| crystal | symmetry | case | expt. | method | formation energy from the elements [eV atom⁻¹] |
|---|---|---|---|---|---|
| tetragonal BaWO4 | - | - | formation enthalpy -402 kcal/mol (298 K) | r2SCAN+rVV10 | -2.9 |
| Y8Ir8Si4N | P-1 | no spin | - | DFT-r2SCAN | -1.0 |